Calculations on the band of the antisymmetric Si-N stretch of NH bonded to two Si (one mode per cell) at the reacting site after the step N-H* + Hf(NMe2)4 → N-Hf(NMe2)3* + HNMe2 on NH2/NH-terminated β-Si3N4(0001) (6.0 NH2 nm⁻², 6.0 NH nm⁻²) (1.5 nm² cell) with GGA-PBEsol (remark: not checked against measurements; the product may have lower forms) yield an IR intensity per cell with the field normal to the surface of 4.7 km/mol.